We ran SCAN on a neutral Sn vacancy (site 3 of 3) in Sn3Si4 (space group C2/m) (42-atom cell, Sn-rich) (remark: doubtful: it includes the strain energy of another functional's geometry) and found that its formation energy E_f is 3.6 eV.
We ran DFT-HSE06 on a (10-10) slab of TiPdSi (space group P-62m) (3.7 Å film) and found that its DOS within ~0.2 eV of EF is 0.396 states/eV per atom.
When Ta3Nb5C6Si2 (space group P3m1) is calculated with PET-OMAD-S (machine-learned potential), the polycrystalline shear modulus in the Voigt-Reuss-Hill approximation is 124.9 GPa, the VRH-averaged elastic modulus E is 317.9 GPa, the single-crystal elastic constant C11 is 363.5 GPa, the single-crystal elastic constant C12 is 142.7 GPa, the single-crystal elastic constant C13 is 186.2 GPa and the single-crystal elastic constant C33 is 343.5 GPa.
We ran BEEF-vdW on In5SnAs3Te (space group P1) and found that its calculated VBM–CBM gap is 0.0 eV.